First-principles data

Calculations on the band of the bend of OH bonded to Hf (mixed with the torsion of OH bonded to Si; one mode per cell) at the reacting site after the step Hf-O-H* + TiCl4 → Hf-O-TiCl3* + HCl (earlier: HfCl4 binds at O-H and loses Cl as HCl, then H2O replaces the grafted group's Cl with OH, releasing HCl (three times)) on α-cristobalite SiO2(101) with 4.9 single silanols per nm² (1.6 nm² cell) with GGA-PBEsol (remark: not checked against measurements; the product may have lower forms; rough, from few k-points) yield an IR band intensity per simulation cell (sum over both field directions parallel to the surface) of 120 km/mol.